Calculated properties

Within HSE06 with spin-orbit coupling, KNbMoO6 [Cc, No. 9] is found to have a minimum direct gap minus fundamental gap from HSE06 with spin-orbit coupling of 0.21 eV and a SOC-induced band gap narrowing (HSE06) of 0.01 eV.

Within HSE06 with spin-orbit coupling, Tl2O3 [R-3, No. 148] is found to have a minimum direct gap minus fundamental gap from HSE06 with spin-orbit coupling of 0.04 eV and a SOC-induced band gap narrowing (HSE06) of 0.01 eV.

HfSnN2 [R-3m, No. 166] was studied in HSE06 with spin-orbit coupling, where its minimum direct gap minus fundamental gap from HSE06 with spin-orbit coupling equals 1.02 eV and its SOC-induced band gap narrowing (HSE06) equals 0.03 eV.

Within HSE06 with spin-orbit coupling, Fr4Sr3CaBi4 [Pm, No. 6] is found to have a minimum direct gap minus fundamental gap from HSE06 with spin-orbit coupling of 0.00 eV and a SOC-induced band gap narrowing (HSE06) of 0.44 eV.